DFT results

HSE06 hybrid DFT run on monoclinic Na2 S2 Se1 Zr1 in C2/m finished: theoretical minimum direct band gap = 2.77 eV, bandgap calculated with spin–orbit coupling (SOC) = 2.47 eV